| compound | space group | system | functional | remark | defect formation energy [eV] |
|---|---|---|---|---|---|
| Sc4BBrCl4 | C2/m | neutral B interstitial, vs. pure elements, 30 atoms/cell | PET-OMAD-S (machine-learned potential) | - | 0.96 |
| barium lutetium bismuth oxide (Ba2LuBiO6) | C2/m | neutral vacancy on the O sublattice (4-fold site), vs. pure elements, 30 atoms/cell | r²SCAN+rVV10 | - | 3.03 |
| PtPdS4 | P21/c | neutral S vacancy (next to 2 Pt and 1 S), 24-atom cell, from the pure elements | LAK | doubtful: it includes the strain energy of another functional's geometry | 2.45 |
| Pd-Zn-Bi compound Pd6ZnBi | P4/mmm | neutral vacancy on the Zn sublattice, vs. pure elements, 32 atoms/cell | DFT (PBEsol) | - | 2.93 |
| ZrHfCN | P3m1 | neutral antisite Hf on the Zr sublattice (site 2 of 3), vs. pure elements, 36 atoms/cell | HSE06 hybrid DFT | doubtful: it includes the strain energy of another functional's geometry | -0.01 |
| ordered Zr0.25Ti1.75C | Pm | neutral vacancy on the C sublattice (site 2 of 3), vs. pure elements, 36 atoms/cell | HSE06 hybrid DFT | doubtful: it includes the strain energy of another functional's geometry | 3.21 |
| barium gallium antimonide (Ba5Ga2Sb) | Fmmm | neutral vacancy on the Ba sublattice (site 1 of 3), vs. pure elements, 32 atoms/cell | r2SCAN meta-GGA | - | 0.61 |
| VRuCoGa | P4mm | neutral V-on-Ru antisite, 32-atom cell, from the pure elements | DFT (PBEsol) | - | 0.23 |